Simulation summary

Compound  Case  Theory  Remark  Result
O substituting for one Ti atom 1.0 Å beneath the Si-terminated (021) surface of C49-TiSi<sub>2</sub>  axes a < c < b, O relaxes off the site  rev-vdW-DF2  this method missed its lab check on pure metals; the real surface would probably be partly covered by its own adatoms  substitution energy (O taken from gaseous H2O minus H2, Ti returned to solid Ti) 1.74 eV; segregation energy (from the like site 4.5 Å deep, negative if this site is favored) -1.56 eV
substitutional N at the Si site 1.6 Å below the Ni/Si-terminated NiSi(010) surface  axes b < a < c, N relaxes off the site  r2SCAN+rVV10 on rescaled rev-vdW-DF2 geometries  the same calculation in rev-vdW-DF2 missed its lab check on pure metals; metastable, as a structure with a displaced host atom lies lower  substitution energy (N taken from gaseous NH3 minus 3/2 H2, Si returned to solid Si) 2.29 eV; segregation energy (from the like site 5.0 Å deep, negative if this site is favored) -1.63 eV